compound	space group	observed	functional	remark	result
NiCoIrSi6	Imm2, #44	-	MACE-MPA-0 (machine-learned potential)	-	shear modulus (Hill average) 45.35 GPa; Young's modulus (Hill average) 125.0 GPa; highest zone-centre vibration of the computed cell 381.8 cm⁻¹; energy of mixing from NiCo2Si6 and NiIr2Si6 in the Immm structure 8.054 meV/atom
ZrPtSi2	Pmn2_1, #31	-	MACE-MPA-0 (machine-learned potential)	-	shear modulus (Hill average) 44.45 GPa; Young's modulus (Hill average) 121.4 GPa
SnPbGe2Se2S2	P1, #1	-	SevenNet-0 (machine-learned potential)	-	shear modulus (Hill average) 8.88 GPa; Young's modulus (Hill average) 23.74 GPa; highest zone-centre vibration of the computed cell 234.4 cm⁻¹; Poisson's ratio (Hill average) 0.336; longitudinal speed of sound in a polycrystal 2.558 km/s; transverse speed of sound in a polycrystal 1.271 km/s
Hg3Sb2S2Cl8	C2/m, #12	-	r²SCAN+D3(BJ)	-	shear modulus (Hill average) 10.98 GPa; Young's modulus (Hill average) 28.78 GPa; Poisson's ratio (Hill average) 0.311; longitudinal speed of sound in a polycrystal 2.836 km/s; transverse speed of sound in a polycrystal 1.487 km/s; elastic Debye temperature 165.9 K
InGaN2	C2/m	-	GGA-PBE	-	shear modulus (Hill average) 59.07 GPa; Young's modulus (Hill average) 159.5 GPa
InGaAlAs3	Cm	-	PET-OMAD-S+D3(BJ) (machine-learned potential)	-	shear modulus (Hill average) 30.72 GPa; Young's modulus (Hill average) 79.80 GPa
MgCdZnO3	P3m1, #156	-	MACE-MPA-0+D3(BJ) (machine-learned potential)	-	shear modulus (Hill average) 28.64 GPa; Young's modulus (Hill average) 79.05 GPa; elastic constant C11 147.1 GPa; elastic constant C12 87.42 GPa; elastic constant C13 85.31 GPa; elastic constant C33 183.5 GPa
zinc-blende GaSb	F-43m	shear modulus 34 GPa (polycrystal, 298 K), Young's modulus 76 GPa (cubic, 298 K), C11 88.42 GPa (zincblende, 298 K), C12 40.4 GPa (cubic, 298 K), C44 43.22 GPa (cubic), Poisson's ratio 0.31 (zincblende)	GGA-PBEsol	doubtful: the smearing may have much effect on the result	shear modulus (Hill average) 29.04 GPa; Young's modulus (Hill average) 72.18 GPa; elastic constant C11 74.76 GPa; elastic constant C12 32.84 GPa; elastic constant C44 36.12 GPa; Poisson's ratio (Hill average) 0.243
Ti2CrN3	Immm, #71	-	PET-OMat-S (machine-learned potential)	-	shear modulus (Hill average) 132.2 GPa; Young's modulus (Hill average) 335.2 GPa; Poisson's ratio (Hill average) 0.268; longitudinal speed of sound in a polycrystal 8.605 km/s; transverse speed of sound in a polycrystal 4.843 km/s; elastic Debye temperature 762.3 K
c-Si	-	shear modulus 66.2 GPa, Young's modulus 161 GPa (polycrystal), C11 167 GPa, C12 64 GPa (single crystal, 300 K), C44 79.6 GPa (cubic, single crystal, 298 K), Poisson's ratio 0.23 (substrate)	PET-MAD-S 1.6 (machine-learned potential)	-	shear modulus (Hill average) 56.00 GPa; Young's modulus (Hill average) 138.2 GPa; elastic constant C11 141.3 GPa; elastic constant C12 59.34 GPa; elastic constant C44 69.01 GPa; Poisson's ratio (Hill average) 0.234
ScAl2InO6	R3	-	GGA-PBEsol	-	shear modulus (Hill average) 101.5 GPa; Young's modulus (Hill average) 257.6 GPa; elastic constant C11 378.1 GPa; elastic constant C12 167.6 GPa; elastic constant C13 96.68 GPa; elastic constant C33 251.4 GPa
BiSbO2Br2	Imma	-	SevenNet-l3i5+D3(BJ) (machine-learned potential)	-	shear modulus (Hill average) 21.17 GPa; Young's modulus (Hill average) 53.32 GPa; highest zone-centre vibration of the computed cell 517.4 cm⁻¹; energy of mixing from BiOBr and SbOBr in the P4/nmm structure -23.61 meV/atom; Poisson's ratio (Hill average) 0.259